crystal & space group & functional & result \\
\hline
As$_2$BeSr & Fmm2, No. 42 & r2SCAN & mean Bader atomic volume of strontium 18.9 Å^3; mean Bader atomic volume of beryllium 2.9 Å^3; mean Bader atomic volume of arsenic 31.2 Å^3 \\
Bi$_2$Br$_2$Cd$_3$ & P$\bar{1}$, No. 2 & r2SCAN+rVV10 & electron occupation of the 4p subshell per bromine atom 5.6; VBM-referenced center of mass of the occupied Br 4p partial DOS -3.65 eV \\
C$_9$H$_{19}$B$_{10}$N & P$\bar{1}$, No. 2 & r2SCAN+rVV10 & hole effective mass along a direction 6° from [101] 5.7 mₑ; effective mass of holes at 5° to the ac-plane normal 13 mₑ; effective hole mass along a direction tilted 25° from the normal to the b–c plane 34 mₑ \\
YScIn & P63/mmc & r2SCAN & bare Drude plasma energy 2.78 eV; lowest principal unscreened plasma frequency 2.56 eV; energy of the lowest plasmon mode 12.74 eV; Q$_{LSP}$ (−ε′/ε″) at 633 nm 0.06; solar absorptance at zero transmittance 49 %; T$_{lum}$ (film thickness 10 nm) 33 % \\